Calculated properties

- ordered Hf0.5ZrTi0.5S3O in C2, No. 5: r²SCAN E_form -1.91 eV atom⁻¹